DFT results

Tl2FeGaSe4 [P-4m2] by r2SCAN+rVV10 → energy separation to the next band at the valence band maximum 0.16 eV, smallest vertical gap to the next band up among states near the conduction band edge 0.11 eV, smallest energy separation to the next band among states near the valence band maximum 0.09 eV
RuBi4Br2 [C2/m] by r2SCAN+rVV10 → energy separation to the next band at the valence band maximum 0.75 eV, smallest vertical gap to the next band up among states near the conduction band edge 0.28 eV, smallest energy separation to the next band among states near the valence band maximum 0.21 eV, average in-plane mh* 2.13 m0
BaInSbO [Pmn21] by DFT-r2SCAN → energy separation to the next band at the valence band maximum 0.62 eV, smallest vertical gap to the next band up among states near the conduction band edge 0.07 eV, smallest energy separation to the next band among states near the valence band maximum 0.50 eV, energy separation between the CBM and the opposite-spin conduction band edge 0.00 eV, depth of the highest opposite-spin valence state below the valence band maximum 0.00 eV, heavier-carrier mean m* 0.33 m0
Cs3Mn2GeCl9 [Amm2] by r2SCAN+rVV10 → energy separation to the next band at the valence band maximum 1.44 eV, smallest vertical gap to the next band up among states near the conduction band edge 0.00 eV, smallest energy separation to the next band among states near the valence band maximum 1.32 eV, energy separation between the CBM and the opposite-spin conduction band edge 0.00 eV, depth of the highest opposite-spin valence state below the valence band maximum 0.00 eV